{"compound": "orthorhombic Sb2Se3", "space_group": "Pnma", "system": "Pt on Sb's site, on the 4c site with 6 Se neighbours at a mean 2.95 Å, with the pure elements as reservoirs", "method": "hybrid DFT (HSE06)", "remark": "a hybrid suits this metal reservoir poorly; not checked against measurements", "defect formation energy at mid-gap [eV]": 0.12, "ground-state defect charge for EF − EV = Eg/2 [e]": -1, "charge-state +3 formation energy (EF at the VB maximum) [eV]": -0.50, "charge-state -1 formation energy (EF at the VB maximum) [eV]": 0.84, "charge-state -3 formation energy (EF at the VB maximum) [eV]": 3.42}